Calculated properties

| Formula | Theory | Remark | Defect segregation energy with respect to bulk RhAl (negative = bound) [eV] |
|---|---|---|---|
| diffusion of the Rh vacancy along the Σ5 (310)[001] symmetric tilt grain boundary in CsCl-type RhAl | RPBE | not checked against measurements | -0.25 |